Simulation summary

Within DFT (r2SCAN), intermetallic LiLaSn2 (space group Cmcm) is found to have an unscreened Drude plasma energy of 3.22 eV, a lowest unscreened intraband plasma energy over electric-field directions of 1.72 eV, a lowest volume plasmon energy E_p of 12.90 eV, a solar absorptance at zero transmittance of 46 %, a luminous transmittance of a 10 nm thick film of 27 % and a hyperbolic bandwidth of 0.00 eV.
the platinum tin sulfide PtSnS (space group P213) was studied in DFT (r2SCAN), where its Pt 5d orbital occupancy per atom equals 8.8, its band center ε_5d − E_VBM of occupied Pt states equals -3.35 eV, its Sn 5s orbital occupancy per atom equals 1.5, its band center ε_5s − E_VBM of occupied Sn states equals -7.06 eV, its Sn 5p orbital occupancy per atom equals 2.3 and its band center ε_5p − E_VBM of occupied Sn states equals -3.36 eV.
C14H17ClN2O3 (space group P-1) was studied in r²SCAN+rVV10, where its N 2p orbital occupancy per atom equals 3.1, its band center ε_2p − E_VBM of occupied N states equals -5.59 eV, its Cl 3p orbital occupancy per atom equals 5.1 and its band center ε_3p − E_VBM of occupied Cl states equals -3.00 eV.
Within r²SCAN+rVV10, TlGeCl2F (space group P21/m) is found to have an average electron effective mass of 0.66 m_e.
CeCoAl4 (space group Pmma) was studied in DFT (r2SCAN), where its Ce magnetic moment equals 0.91 μB and its Co magnetic moment equals 0.04 μB.
Within DFT (r2SCAN), Cu3Ag2Au4 (space group C2/m) is found to have an interband ε_2 at 0.5 eV of 67, an interband ε_2 at 0.75 eV of 24, an interband ε_2 at 1 eV of 9.2, an interband ε_2 at 1.25 eV of 4.5, an interband ε_2 at 1.5 eV of 2.7 and an interband ε_2 at 2 eV of 4.9.
4Ha-NbSe2 was studied in r²SCAN+rVV10, where its reflection dip wavelength λ_dip equals 690 nm and its reflectance at the local minimum of the reflection spectrum equals 32 %.
Within DFT (r2SCAN), intermetallic ZrNbNi6 (space group P-6m2) is found to have a bulk modulus of 210 GPa.
Within DFT (r2SCAN), intermetallic Ca2PtSn3 (space group Cm) is found to have a product of resistivity and electron mean free path along the least favourable axis of 35.3 ×10⁻¹⁶ Ω m².
Within r²SCAN+rVV10, anti-CdCl2-type Cs2O is found to have an abs(C_Q) for O of 0.157 MHz and a highest zero-field quadrupole resonance frequency of the O nuclei of 0.047 MHz.
BaAl2Te4 (space group Cccm) was studied in r²SCAN+rVV10, where its stiffness coefficient c44 equals 11.4 GPa, its stiffness coefficient c55 equals 15.1 GPa and its stiffness coefficient c66 equals 20.4 GPa.
intermetallic MgNbCoIr (space group F-43m) was studied in DFT (r2SCAN), where its Nb 4d orbital occupancy per atom equals 4.4, its centroid of the occupied Nb 4d PDOS (E_F = 0) equals -3.10 eV, its Co 3d orbital occupancy per atom equals 7.8, its centroid of the occupied Co 3d PDOS (E_F = 0) equals -2.31 eV, its Ir 5d orbital occupancy per atom equals 8.1 and its centroid of the occupied Ir 5d PDOS (E_F = 0) equals -3.44 eV.
Within r²SCAN+rVV10, the rubidium neodymium samarium selenide Rb4Nd3SmSe8 (space group R-3m) is found to have a Sm–Se nearest-neighbor distance of 2.95 Å, a Nd–Se nearest-neighbor distance of 2.97 Å and a Rb–Se nearest-neighbor distance of 3.42 Å.
Within DFT (r2SCAN), intermetallic CaMgAg (space group Pnma) is found to have a theoretical VBM–CBM gap of 0.00 eV.
Within DFT (r2SCAN), the magnesium rhodium arsenide Mg2Rh2As (space group P4/mbm) is found to have an average Mg Bader charge of 1.58 e, an average Rh Bader charge of -1.36 e and an average As Bader charge of -0.45 e.
Within DFT (r2SCAN), intermetallic SrNiGa2 (space group Cmcm) is found to have a hyperbolic bandwidth of 0.00 eV and a mean imaginary dielectric constant ε₂ due to interband transitions at wavelengths of 800 to 2500 nm of 34.
Within DFT (r2SCAN), intermetallic ScMg3In4 (space group I4/mmm) is found to have a reflectivity (450 nm) of 70 %, a reflectivity (550 nm) of 72 %, a reflectivity (633 nm) of 71 % and a reflectivity (650 nm) of 71 %.
the rubidium sodium bromide Rb3NaBr4 (space group Cmmm) was studied in r²SCAN+rVV10, where its heat of formation equals -1.90 eV per atom.
BaZr(AsO4)2 (space group P-3) was studied in DFT (r2SCAN), where its bulk/shear modulus ratio equals 1.22, its speed of sound (longitudinal) equals 3.96 km/s, its shear-wave speed c_s equals 2.48 km/s, its mean sound speed equals 2.73 km/s, its θ_D equals 324 K and its minimum lattice contribution to the thermal conductivity equals 0.79 W m⁻¹ K⁻¹.
the potassium copper thorium telluride K2Cu2ThTe4 (space group C2/m) was studied in r²SCAN+rVV10, where its abs(C_Q) for Cu equals 8.59 MHz, its highest zero-field quadrupole resonance frequency of the Cu nuclei equals 4.45 MHz, its electric field gradient (EFG) V_zz at thorium nuclei equals 6.01 ×10²¹ V/m², its (V_xx − V_yy)/V_zz at the Th site equals 1, its abs(C_Q) for Th equals 452 MHz and its highest zero-field quadrupole resonance frequency of the Th nuclei equals 120 MHz.
RbVBP2O8(OH) (space group P21/c) was studied in r²SCAN+U, where its average electron effective mass equals 19.00 m_e.
intermetallic Ca2AuIn (space group P4/mmm) was studied in DFT (r2SCAN), where its Au 5d orbital occupancy per atom equals 9.8, its centroid of the occupied Au 5d PDOS (E_F = 0) equals -4.62 eV, its In 5s orbital occupancy per atom equals 1.5, its centroid of the occupied In 5s PDOS (E_F = 0) equals -5.12 eV, its In 5p orbital occupancy per atom equals 2.8 and its centroid of the occupied In 5p PDOS (E_F = 0) equals -1.46 eV.
the chromium tin oxide CrSnO4 (space group C2/m) was studied in r²SCAN+U, where its mean Cr Bader volume equals 7.1 Å³, its mean Sn Bader volume equals 9.6 Å³ and its mean O Bader volume equals 12.1 Å³.
Within DFT (r2SCAN), intermetallic PtZn8Ga2 (space group C2/m) is found to have a product of resistivity and electron mean free path along the least favourable axis of 20.5 ×10⁻¹⁶ Ω m².